r2SCAN run on K2Ca2Si2O7 (space group C2/m) finished: shear modulus G = 33 GPa, E-modulus = 86 GPa
Boltzmann equation in r2SCAN run on clinopyroxene zinc metasilicate finished: relative coherence contribution to the lattice thermal conductivity at 300 K (BTE, r2SCAN) = 17.43 %, highest-to-lowest directional ratio of lattice thermal conductivity κl at 300 K obtained by solving the BTE with r2SCAN force constants = 2.77, lattice contribution to the thermal conductivity along the least conducting axis at 300 K, calculated by solving the BTE with the r²SCAN functional = 2.02 W m-1 K-1, average relative linewidth ⟨Γ/ω⟩ at 300 K from the r2SCAN phonon Boltzmann equation = 3.07 %, r2SCAN direction-averaged lattice thermal conductivity κL at 300 K = 3.3 W m-1 K-1